Computed values

Crystal; Symmetry; Theory; Bulk modulus [GPa]
cubic perovskite PbSnO₃; Pm3̄m, #221; PBE; 145
TiIrCoNi; Pmmm, #47; SevenNet-l3i5 (machine-learned potential); 193